Computed values

rev-vdW-DF2 run on C₂H₄ on Mo(110) with 8.0 preadsorbed O atoms per nm², 1.12 nm² cell finished: shortest bond from adsorbate C to surface Mo = 2.20 Å, longest C-H bond length within the adsorbate = 1.12 Å, C-C bond length within the adsorbate = 1.50 Å